DFT results

CaFe2O4-type Dy2BaO4 was studied in r²SCAN (remark: 4f moments left out), where its net magnetization equals 0.0 μB/atom.

Cl_i in PrNaSe2 (R-3m) was studied in r2SCAN+rVV10 (remark: 4f moments left out), where its binding energy of a single interstitial Cl atom equals -0.76 eV, its lattice volume expansion due to a single chlorine interstitial equals 40.9 Å³ and its Δμ_tot of the cell upon incorporation of a single Cl atom equals 1 μB.

Within r²SCAN, Nb5GaSb2 (I4/mcm) is found to have a modulus of elasticity in shear of 94 GPa and a Young's modulus of 239 GPa.

KLuMnWO6 (P21) was studied in r2SCAN+U, where its maximum magnetic moment on an individual atom equals 4.12 μB, its magnetization equals 0.00 T and its min(E_non-FM) − EFM equals -3 meV per magnetic atom.